Compound & Symmetry & System & Functional & Remark & Result \\
\hline
alpha-Al$_2$O$_3$ & R-3c & C$_\text{O}$–C$_\text{Al}$ complex, q = +3, point group C1 & RPBE at r2SCAN's lattice & the structure may be metastable in r2SCAN & avg. C–O separation (2 O neighbours, C of the defect nearer to its closest O) 1.399 Å; ⟨d(C–O)⟩ (2 neighbors, defect C with the larger minimum C–O distance) 1.497 Å \\
monoclinic HfO2 & P21/c & C on O's site, charge +3, at a 3-fold site of O, C1 symmetry & HSE06 at r2SCAN's lattice & - & average distance between the defect C atom and 2 neighboring O atoms 1.388 Å \\